Calculated properties

| formula | space group | method | calculated largest energy gap near the Fermi level [eV] | calculated electronic gap between occupied and empty levels [eV] |
|---|---|---|---|---|
| Sc3GaAl2N6 | P-3m1 | HSE06 hybrid DFT | 2.115 | 2.115 |